| crystal | space group | system | theory | remark | result |
|---|---|---|---|---|---|
| Li2TaNbO6 | P4mm | O vacancy, site 1a at 0 0 0.71 | r2SCAN with HSE06 band edges | further charges may be stable; The perfect crystal gains by a distortion that a defect or a carrier set off in another calculation, so it is probably unstable at 0 K, and these numbers are for the undistorted form | trap level E_t − E_v (1+/2+) 3.50 eV; trap depth E_c − E_t (1+/2+) 0.04 eV; trap level E_t − E_v (0/1+) 3.53 eV; trap depth E_c − E_t (0/1+) 0.01 eV |
| HgZnSe2 | I-42d | interstitial Hg | r2SCAN+rVV10 with HSE06 band edges | further charges may be stable | trap level E_t − E_v (1+/2+) 0.98 eV; trap depth E_c − E_t (1+/2+) 0.02 eV; trap level E_t − E_v (0/1+) 1.00 eV; trap depth E_c − E_t (0/1+) 0.00 eV |
| SrWO4 | P4/nbm | C on O's site | hybrid DFT (HSE06) | - | trap level E_t − E_v (0/1+) 2.60 eV; trap depth E_c − E_t (0/1+) 2.74 eV; trap level E_t − E_v (2-/0) 4.31 eV; trap depth E_c − E_t (2-/0) 1.03 eV |
| YP5O14 | C2/c, #15 | Cl-for-O substitution, site (0.08, 0.07, 0.09), multiplicity 8, Wyckoff letter f | hybrid DFT (HSE06) | - | trap level E_t − E_v (1-/1+) 4.16 eV; trap depth E_c − E_t (1-/1+) 3.33 eV |